First-principles data

At the DFT-r2SCAN level, SnInAu$_{3}$Ni$_{3}$ (Pmm2) shows a formation energy from the elements of 0.18 eV atom⁻¹. According to SevenNet-l3i5+D3(BJ) (machine-learned potential), rock-salt SrO (Fm-3m) has a formation energy from the elements of -2.87 eV atom⁻¹. Measurements on it find a formation enthalpy of -592 kJ/mol (NaCl type, 298 K). At the DFT (LDA) level, Cu$_{3}$BiS$_{3}$ (R$\bar{3}$) (remark: doubtful: it includes the strain energy of another functional's geometry) shows a formation energy from the elements of -0.26 eV atom⁻¹. As measured, Cu3BiS3 (P212121) has a formation enthalpy of -209.9 kJ/mol (298 K, EMF). At the DFT-PBE level, LaB$_{5}$C (P4mm) shows a formation energy from the elements of -0.34 eV atom⁻¹. According to DFT-PBEsol, PbNi$_{2}$Co$_{2}$Ge (P3m1) has a formation energy from the elements of 0.08 eV atom⁻¹. According to rSCAN, MoWS$_{4}$ (P$\bar{6}$m2) (remark: doubtful: it includes the strain energy of another functional's geometry) has a formation energy from the elements of -0.98 eV atom⁻¹. According to SevenNet-0 (machine-learned potential), Hf4ZrW3C8 (Cm) has a formation energy from the elements of -0.62 eV atom⁻¹. At the DFT-PBE level, Nb$_{2}$O$_{5}$ (niobium(V) oxide) (Pmmn) shows a formation energy from the elements of -2.70 eV atom⁻¹. In the lab, Nb2O5 (phase not stated) shows a formation enthalpy of -2.815 eV/atom (298 K). At the DFT-r2SCAN level, CuCo6Ni5 (P3m1) (remark: doubtful: it includes the strain energy of another functional's geometry) shows a formation energy from the elements of 0.00 eV atom⁻¹. According to rev-vdW-DF2, PtWSe$_{2}$Te$_{2}$ (P3m1) has a formation energy from the elements of -0.12 eV atom⁻¹. According to DFT-PBEsol, Ti$_{2}$HfPb$_{3}$O$_{9}$ (Cmmm) has a formation energy from the elements of -2.47 eV atom⁻¹. At the PET-OMat-S (machine-learned potential) level, Pd9In2Sn (P-3m1) shows a formation energy from the elements of -0.47 eV atom⁻¹.